Computed values

PaU$_4$O$_{10}$ (space group I4/m) by r2SCAN+U => ρλ figure of merit along the worst transport axis 192 ×10⁻¹⁶ Ω m², transport spin polarisation 100 %
Sc$_6$PN$_2$S$_3$ (space group C2/m) by r2SCAN => ρλ figure of merit along the worst transport axis 34.7 ×10⁻¹⁶ Ω m²
Sr$_3$Pd$_2$Sb$_4$ (space group C2/m) by r2SCAN+rVV10 => ρλ figure of merit along the worst transport axis 49.3 ×10⁻¹⁶ Ω m²
ZrAgZn$_{10}$ (space group Pmmm) by r2SCAN => ρλ figure of merit along the worst transport axis 26.5 ×10⁻¹⁶ Ω m²
Hf$_2$Pt (space group I4/mmm) by r2SCAN => ρλ figure of merit along the worst transport axis 12.3 ×10⁻¹⁶ Ω m²
MgAu$_6$Zn$_2$ (space group P-3m1) by r2SCAN => ρλ figure of merit along the worst transport axis 11.3 ×10⁻¹⁶ Ω m²
Sc$_4$NiPd$_2$ (space group R-3m) by r2SCAN => ρλ figure of merit along the worst transport axis 16.1 ×10⁻¹⁶ Ω m²
ZrInBi (space group P4/nmm) by r2SCAN+rVV10 => ρλ figure of merit along the worst transport axis 27.6 ×10⁻¹⁶ Ω m²
BaRh$_3$BAs (space group Cmcm) by r2SCAN => ρλ figure of merit along the worst transport axis 69.4 ×10⁻¹⁶ Ω m²
La$_2$IrPtIn$_4$ (space group Amm2) by r2SCAN => ρλ figure of merit along the worst transport axis 20.3 ×10⁻¹⁶ Ω m²
ScHfAg (space group Cmcm) by r2SCAN => ρλ figure of merit along the worst transport axis 25.7 ×10⁻¹⁶ Ω m²
Rh4GeSb3 (space group Pm) by r2SCAN => ρλ figure of merit along the worst transport axis 31.4 ×10⁻¹⁶ Ω m²
MnNi4Zn (space group C2/m) by r2SCAN => ρλ figure of merit along the worst transport axis 12.0 ×10⁻¹⁶ Ω m², transport spin polarisation 68 %
PdAg4Au7 (space group P-1) by r2SCAN => ρλ figure of merit along the worst transport axis 15.9 ×10⁻¹⁶ Ω m²
CaCuGa$_6$ (space group P4/mmm) by r2SCAN => ρλ figure of merit along the worst transport axis 26.0 ×10⁻¹⁶ Ω m²
Y3AuIn2 (space group P4/mmm) by r2SCAN => ρλ figure of merit along the worst transport axis 20.3 ×10⁻¹⁶ Ω m²